crystal; symmetry; functional; result
C4H7NO6P2S2; P-1, No. 2; r2SCAN+rVV10; "average Bader volume per C atom 10.3 Å³; average Bader volume per H atom 3.0 Å³; average Bader volume per P atom 3.4 Å³; average Bader volume per O atom 17.4 Å³; average Bader volume per N atom 12.5 Å³; average Bader volume per S atom 22.8 Å³"
Ga8In6Mg; R-3, No. 148; r²SCAN; "number of 4p electrons per gallium atom in filled states 2.0; Ga 4p-band center vs. E_F (occupied states) -3.65 eV"
YCsTeSe; R3m, No. 160; r2SCAN+rVV10 shifted to the HSE06 gap; "calculated absorption threshold measured from the band-gap energy 0.79 eV; energy at which direct absorption first reaches 10 per micrometre 3.09 eV; direct absorption coefficient at 589 nm 0.00 per μm; η_max of an ideal 0.5 μm thick solar cell (direct transitions only) 4.5 %"
Mo4Rh3Pt2; C2/m; r²SCAN; "volume-normalised absorption cross-section of a small spherical particle in water over 400–700 nm 7.5 μm²/μm³; volume-normalised absorption cross-section of a small spherical particle in water over 700–1350 nm 2.8 μm²/μm³"
Sr2MgZn2Sn2(PO4)4; P1; r²SCAN; "energy above the ground-state hull 112 meV/atom; cohesive energy E_c 5.11 eV atom⁻¹; calculated density 3.93 g cm⁻³; heat of formation with spin-orbit effects included -2.380 eV atom⁻¹"
BaPbCu2F8; I422; r2SCAN+U; "electric field gradient V_zz at Cu -14.4 ×10²¹ V/m²; Cu-site field-gradient asymmetry parameter 0.04; magnitude of the Cu quadrupole coupling constant 76.7 MHz; highest pure quadrupole resonance frequency of copper 38.3 MHz; electric field gradient V_zz at F 8.82 ×10²¹ V/m²; F-site field-gradient asymmetry parameter 0.41"
Ti12In3Sb; Pmmm; r²SCAN; "average Bader charge of Ti 0.58 e; average Bader charge of In -1.71 e; average Bader charge of Sb -1.81 e"
ZrKS2; R-3m, No. 166; r²SCAN; "L* 43; CIE a* 3; b* value -22; metric chroma C*_ab 22"
Pu2BiNa3S6; C2/m, No. 12; r²SCAN; "calculated minimum direct band gap 0.85 eV; calculated E_g (with SOC) 0.66 eV"
PdFr2H4; P42/mnm, No. 136; r2SCAN+rVV10; calculated E_gap 3.2 eV
MnBi2YO6; P1, No. 1; r2SCAN+U; "elastic tensor component C44 41.8 GPa; elastic tensor component C55 34.9 GPa; elastic tensor component C66 63.7 GPa; elastic tensor component C14 -15.0 GPa; elastic tensor component C15 -3.0 GPa; elastic tensor component C16 21.5 GPa"
Hg3Er; P63/mmc, No. 194; r²SCAN; "average Bader volume per Er atom 16.4 Å³; average Bader volume per Hg atom 25.0 Å³"
Ag7Mg2Ba3; R-3m, No. 166; r²SCAN; "5d-projected local density of states at the Fermi level per eV per barium atom 0.82; 4d-projected local density of states at the Fermi level per eV per silver atom 0.025"
Pt2Fe3; Fdd2, No. 43; r²SCAN; first-neighbor distance r(Fe–Pt) 2.57 Å
CaY2SnO6; R3; r²SCAN; bulk modulus B 138 GPa
C9H3FMn2O6; C2/c, No. 15; r2SCAN+rVV10; "average Bader charge of Mn 1.61 e; average Bader charge of H 0.10 e; average Bader charge of C 0.57 e; average Bader charge of O -1.29 e; average Bader charge of F -0.84 e"
RbPbNbS4; P21/m; r2SCAN+rVV10; "first-neighbor distance r(Nb–S) 2.27 Å; first-neighbor distance r(Pb–S) 2.92 Å; first-neighbor distance r(Rb–S) 3.31 Å"
CaRaGe; P4/nmm, No. 129; r²SCAN; "m*_DOS (electrons) 0.28 m_e; N_c at 300 K 3.7e+18 cm^-3; energy separation to the next conduction band 0.62 eV; m_h 1.0 m_e; effective hole mass for density of states calculations 1.9 m_e; 300 K effective density of valence-band states N_V 6.6e+19 cm^-3"
Ba6Li3I14; P3, No. 143; r2SCAN+rVV10; enthalpy of formation -1.8 eV atom⁻¹
Sr5Te4S; I4/mmm, No. 139; r2SCAN+rVV10; "shear modulus 24.8 GPa; Young's modulus 61.2 GPa; Poisson's ratio σ 0.23; calculated density 4.63 g cm⁻³; bulk modulus B 38.4 GPa; universal anisotropy index (5G_V/G_R + K_V/K_R − 6) 0.90"
PdRh6V; P4/mmm, No. 123; r²SCAN; "magnitude of the Pd quadrupole coupling constant 17.4 MHz; highest pure quadrupole resonance frequency of palladium 5.21 MHz"
Cr9Ti4; R-3m, No. 166; r²SCAN; "average Bader charge of Ti 1.19 e; average Bader charge of Cr -0.53 e"
Sc4AsPS2; P2/m, No. 10; r²SCAN; "interband contribution to ε_2 at 3 eV 7.4; interband contribution to ε_2 at 5 eV 7.5"
Hf2BiAs; P63/mmc; r²SCAN; bulk modulus B 113 GPa